DFT results

## Mn$_{3}$HfSr$_{4}$O$_{12}$ (space group Cmmm)
PBE+U results
E$_{form}$: -2.79 eV/atom